Computed values

When gaseous [(MgBr2)2]⁺ (doublet, cation of: magnesium dibromide dimer) is calculated with ωB97X-D3(BJ), the r(Mg-Mg) is 2.876 Å and the Mg-Br distance (min.) is 2.434 Å.